Q: What does r²SCAN+rVV10 give for vacancy-compensated Zn-doped Pca2₁ Hf0.5Zr0.5O2, Zn on 6.25% of cation sites and vacancies on 3.12% of O sites (zero external stress, random alloy modelled by one Hf15Zr15Zn2O62 SQS)?
A: The V per cation is 33.47 Å3 and the mean displacement of the anions along the polar axis from the cubic fluorite positions is 0.243 Å.